Calculated properties

At the r²SCAN level, AuPt2Y2 [P4/mbm] shows an average net Bader charge per Y atom of 1.82 e, an average net Bader charge per Pt atom of -1.44 e and an average net Bader charge per Au atom of -0.76 e.
According to r²SCAN+rVV10 shifted to the HSE06 gap, AcLaNa2Te4 [P2/m] has a n(0) of 2.54, an optical dielectric constant of 6.44, an index of refraction n for 589 nm light of 2.84, a Δn (long-wavelength limit) of 0.117, a birefringence Δn at 589 nm of 0.173 and a threshold energy for direct absorption of 1 per micrometer of 2.75 eV.
At the r²SCAN level, Ca3Ge [Cmcm] shows a minimum Ca–Ge interatomic distance of 3.09 Å.
According to r²SCAN, PdNb2Ti [P4mm] has an absolute value of the nuclear quadrupole coupling constant of palladium of 137 MHz and a highest zero-field quadrupole resonance frequency of the Pd nuclei of 41.2 MHz.
According to GW (G₀W₀@r²SCAN), low-pressure magnesium boron nitride has a computed smallest direct gap of 3.29 eV, a quasiparticle weight at the valence band maximum of 0.76 and a renormalisation factor Z at the conduction-band minimum of 0.83.
At the r²SCAN level, Mn4CrTa [F-43m] shows a volume per atom of 14 Å³/atom.
At the r²SCAN+rVV10 level, HgCaCl2 [R-3m] shows a Hg 5d orbital occupancy per atom of 10, a barycentre of the filled part of the Hg 5d band referenced to the valence band edge Ev of -4.28 eV, a Cl 3p orbital occupancy per atom of 5.7 and a barycentre of the filled part of the Cl 3p band referenced to the valence band edge Ev of -3.58 eV.
According to r²SCAN+U, Pu3K5O12 [P-62m] has a g(EF) of 0.045 per eV per atom.
At the r²SCAN level, AuAg8F6 [P-3] shows a lightness (L*) of 52, a colour parameter a* of -4, a CIELAB b* (+ yellow, − blue) of 5 and a C*ab of 6.
At the r²SCAN+U level, Ti2Ni3Li5O10 [P-1] shows a spin splitting between the valence band edges of 0.63 eV and an energy separation between the spin-up and spin-down conduction band minima of 1.87 eV.
At the r²SCAN level, PtRh3La4 [Pmm2] shows a formation energy of -0.9 eV/atom.
At the r²SCAN level, TiCr4CuSe8 [F-43m] shows a d(log moment)/d(log volume) of 0.46 and a K of 78.6 GPa.